Calculated properties

InNa3O4Rb2 (Pnnm, #58) | r2SCAN+SOC | hole-band spin splitting 0.00 meV | linear-in-k valence-band spin-splitting parameter 0.00 eV Å | spin splitting of the conduction band 0.00 meV | spin-splitting strength α in the conduction band 0.00 eV Å
BSe6Y3 (Cmc2_1, #36) | r2SCAN+rVV10 | formation enthalpy -1.63 eV atom⁻¹
AgBr4CsTl2 (Cmcm, #63) | r2SCAN+SOC | r²SCAN bandgap including SOC 2.66 eV
Al2NiPd (P4/mmm, #123) | r²SCAN | D(EF) 0.34 per eV per atom
CaCdK2Sb2 (P-4m2, #115) | r2SCAN+rVV10 | average QTAIM charge of K 0.76 e | average QTAIM charge of Ca 1.35 e | average QTAIM charge of Cd 0.09 e | average QTAIM charge of Sb -1.48 e
LaY2Al (Immm) | r²SCAN | λ at the reflectance dip 390 nm | reflectance at the dip minimum 54 %
Al2Ca3Si4 (C2/m, #12) | r²SCAN | main component Vzz of the EFG tensor at Al 1.65 ×10²¹ V/m² | electric field gradient asymmetry η at the aluminum nucleus 0.64 | modulus of the aluminum nuclear quadrupole coupling e²Qq/h 5.85 MHz | highest-frequency Al NQR line 1.64 MHz
Ag3F18Sb2 (P2_1/c, #14) | r2SCAN+rVV10 | in-plane electron effective mass 11 m_0 | conduction-band density-of-states effective mass 15 m_0 | effective density of states at the conduction band edge at 300 K 1.5e+21 per cm³ | CB1–CB2 separation within the CBM spin channel 0.28 eV | valence band DOS mass 19 m_0 | effective density of states in the valence band at 300 K 2.1e+21 per cm³